With r2SCAN+rVV10, we obtain for a shorted capacitor of polar (Pca21) HfO2 (001) between W(110) electrodes (8 cation planes thick, bcc W strained to fit the film, abrupt single-domain model, polarization counted from cubic fluorite, with 1 O removed for each outermost cation at its top interface, polarized toward the top interface) (remark: not checked against measurements) an out-of-plane polarization in the film's middle as a share of the bulk's of 84 %.
Calculations on a shorted capacitor of polar (Pca21) Hf0.5Zr0.5O2 (001) between Ti-ended TiN(111) electrodes (8 cation planes thick, ordered alloy, rock-salt TiN strained to fit the film, single domain, polarization counted from cubic fluorite, with Ge in place of all the outermost cations at its top interface, polarized toward the top interface) with r2SCAN+rVV10 (remark: not checked against measurements; an interface reacted) yield an out-of-plane polarization in the film's middle as a share of the bulk's of 111 %.